With PET-OMAD-S (machine-learned potential), we obtain for the (001) surface of Sr3Au2Ge2 in C2/m (21.7 Å film) a surface energy of 0.8 J/m².